Calculated properties

| Formula | Space group | System | Functional | Remark | Result |
|---|---|---|---|---|---|
| gaseous P(iPr)Cl2 | - | name: dichloro(isopropyl)phosphine | ωB97M-V//ωB97X-D3(BJ) | - | P 3p character of the vertically ionized orbital 40 %; Cl 3p character of the vertically ionized orbital 31 %; C 2p character of the vertically ionized orbital 13 %; P 3s character of the vertically ionized orbital 12 %; RMS radius of the orbital vacated by vertical ionization 1.9 Å |
| Al-substituted m-phase Hf0.5Zr0.5O2 (P21/c) with an Al cation fraction of 12.5% and a compensating O-vacancy fraction of 3.12% | - | +2% biaxial strain relative to the polar phase's (001) plane, lowest-energy orientation for this phase, one Hf14Zr14Al4O62 SQS cell | PBEsol | not checked against measurements | shortest cell edge in the pseudocubic setting 5.071 Å; bpc (apc ≤ bpc ≤ cpc) 5.095 Å; largest pseudocubic lattice parameter 5.322 Å |
| Al2O3 on (0001)-oriented Al0.25Ga0.75N | - | O atom (bonded to 3 Al at 1.76 to 1.93 Å; 4.4 Å from the defect's centre; 1.4 Å into the amorphous Al2O3 from the interface at the N face (000-1) of Al0.25Ga0.75N) at an O vacancy (charge +2; 1.1 Å into the amorphous Al2O3 from the interface at the N face (000-1) of Al0.25Ga0.75N) in a stack | PBEsol ΔSCF on HSE06 geometries | atoms' shifts narrowly missed their lab check; one small model of the interface; the glass has partly ordered; includes a wider rearrangement of the stack; not converged with the cell's size | O 1s BE shift (reference: mean peak position inside the amorphous Al2O3, defect absent) 0.28 eV; initial-state component of the O 1s binding-energy shift, referenced to the average peak position inside the pristine a-Al2O3 0.39 eV |
| an O vacancy with added 2 F near the interface of amorphous HfO2 on amorphous In2O3 | - | 0.0 Å into the amorphous HfO2 from interface 1 | r2SCAN | one site in one model; shallow levels aren't counted; includes a wider rearrangement of the stack | stable charge state q for any EF in the a-In2O3 gap 0.00 e |
| complexation equilibrium [Sn(H2O)5]²⁺ + C2O4²⁻ ⇌ [Sn(C2O4)(H2O)2] + 3 H2O in water | - | ligand, in any protonation state: oxalate | PBE0-D3(BJ)/SMD//B3LYP-D4 with no outer waters | the same calculation in ωB97M-V/SMD missed its lab check; the method's mean absolute error on like measurements is 8.8 log units | log10 of the stability constant at 25 °C 20.9 |
| substitutional F at the O site in a-InGaZnO with In:Ga:Zn = 2:1:3 | - | O site originally coordinated by three In (2.10, 2.10, 2.26 Å) and one Zn (2.17 Å) | HSE06 | a learned potential made the glass; not checked against measurements; one site in one model; in a larger cell the conduction band may take its electrons | charge-state transition level (-/+) under the CBM -1.32 eV |
| wurtzite Zn0.67Mg0.33O with Al on 8.33% of the cation sites and compensating vacancies on 4.17% of the cation sites | - | stress-free, one quasi-random Zn26Mg16Al4O48 cell, single domain | r2SCAN+rVV10 | this method missed its lab check | piezoelectric modulus d33 26.1 pm/V; piezoelectric modulus d31 -10.5 pm/V; piezoelectric modulus d15 -10.9 pm/V; d33,f (clamped film, along c) 11.85 pm/V |
| Si3N4(0001) (β phase, NH2: 6.0 nm⁻², NH: 6.0 nm⁻²) | - | B atom (in BCl2; bonded to 2 Cl, and to N of the surface) of the adsorbed product of the step N-H* + BCl3 → N-BCl2* + HCl, surface coverage 0.67 nm⁻² | PBEsol ΔSCF on r2SCAN+rVV10 geometries | not checked against measurements; the product may have lower forms; less sure, as electrons probably drifted into a level that the hole pulls down | B 1s BE shift from B with 3 bonded Cl neighbors in BCl3 vapor -3.78 eV |
| R3m InGaZnO4 with 6.25% of the O atoms replaced by Se (3.1×10²¹ cm⁻³) | - | crystal with Ga and Zn in separate layers, periodic array of neutral dopants, site beside 1 Ga and 3 Zn, at the undoped r2SCAN lattice, site symmetry 3m, no spin-orbit coupling | r2SCAN | not checked against measurements; another form is close in energy, and other methods may prefer it | conduction band velocity renormalization v/v_undoped at the nominal Fermi level for one electron per dopant (corrected for Brillouin-zone folding) 0.99; spectral weight of the unfolded conduction band at the level corresponding to one electron per dopant 86 %; Se character of the CB (at EF for 1 e⁻ per dopant) 2.5 %; replaced-atom character of the undoped conduction band at the energy corresponding to a filling of one electron per dopant 2.6 % |
| neutral Rh atom interacting with a neutral Ta atom in vacuum | - | lowest-energy electronic solution found, vs. two non-interacting atoms | scalar-relativistic LDA | not checked against measurements; lacks spin-orbit coupling, which matters here | pair potential V(r) at r = 1.1 Å 127.6 eV; pair potential V(r) at r = 1.2 Å 74.64 eV; pair potential V(r) at r = 1.3 Å 41.90 eV; pair potential V(r) at r = 1.4 Å 21.61 eV; pair potential V(r) at r = 1.5 Å 9.171 eV; pair potential V(r) at r = 1.6 Å 1.669 eV |
| amorphous oxide with a metal composition of In:Ga:Zn = 3:2:1 | - | In atom (bonded to 5 O at 2.09 to 2.26 Å), quenched sample no. 2, free of defects | r2SCAN with semicore states | such values missed their lab check, which had only other elements; a learned potential made the glass | ¹¹⁵In quadrupolar coupling constant C_Q -205 MHz |
| neutral Lu atom interacting with a neutral Os atom in vacuum | - | lab energies for Os on stationary Lu, classical scattering off the repulsive wall of the lowest electronic state found | scalar-relativistic r2SCAN | not checked against measurements | nuclear stopping cross section at 209 eV 513 eV Å²; nuclear stopping cross section at 626 eV 1060 eV Å²; nuclear stopping cross section at 2087 eV 2190 eV Å²; nuclear stopping cross section at 6262 eV 3920 eV Å² |
| second transition state in the aqueous cleavage of the Si-O bond of Si(C2H5)(OH)2-OSiH3 (a cluster model of a low-k film or a silane's monolayer) by water (helped by H3PO4) | - | 3 further explicit waters, etchant at 1 mol/L, associative path; at this point: Si-O breaks and 2 H transfers | ωB97M-V/SMD//B3LYP-D4 | - | Wiberg bond order between the central Si and the leaving O 0.36; charge of the central Si in Knizia's intrinsic atomic orbital scheme 1.77 e; leaving-oxygen IAO charge -0.86 e |
| monoclinic HfO2 | P21/c | F on O's site next to N on O's site, charge -1, spin 1/2, on the O site with 4 Hf at a mean 2.20 Å and the O site with 3 Hf at a mean 2.08 Å, about C1 symmetry, nucleus: Hf with 7 O at 2.07 to 2.24 Å, 3.19 Å from the atom with the most spin | r2SCAN on HSE06 geometries | hardly checked against measurements for such a metal; the orbital term is left out, and may be large; the isotropic part lacks core polarization | isotropic component of the ¹⁷⁷Hf hyperfine tensor -25.7 MHz; ¹⁷⁷Hf dipolar HFC A_dip (A∥ = A_iso + 2A_dip) 5.41 MHz |
| a C dangling bond (backed by three C, a C on a Si site of the top layer) with P in place of the C near the interface of SiO2 on the polar faces of 4H-SiC (model 4) | - | 1.1 Å into the 4H-SiC from interface 1, the Si face, (0001), of 4H-SiC against SiO2 | HSE06 | one site in one model | net spin magnetic moment in charge state +2 0.00 Bohr magnetons; nearest-neighbour distance of the P atom (P–C), q = +2 1.726 Å; IAO-based partial atomic charge on P at total charge +2 1.36 e |
| wurtzite AlN | P63mc | C on N's site next to O on N's site, charge 0 | r2SCAN | such values missed their lab check, which had only other elements | initial-state shift in Al 2p core-electron binding energy (ΔCEBE) from its perfect-crystal value, for a single atom 1.2 Å from the defect center -0.01 eV; initial-state shift in Al 2p core-electron binding energy (ΔCEBE) from its perfect-crystal value, for a single atom 2.1 Å from the defect center -0.69 eV; average change in aluminum 2p binding energy from its perfect-crystal value for 2 atoms 2.5 Å from the defect center (initial-state approximation) 0.69 eV; average change in aluminum 2p binding energy from its perfect-crystal value for 2 atoms 3.0 Å from the defect center (initial-state approximation) -0.70 eV; initial-state shift in Al 2p core-electron binding energy (ΔCEBE) from its perfect-crystal value, for a single atom 3.3 Å from the defect center 0.64 eV; initial-state shift in Al 2p core-electron binding energy (ΔCEBE) from its perfect-crystal value, for a single atom 4.4 Å from the defect center -0.05 eV |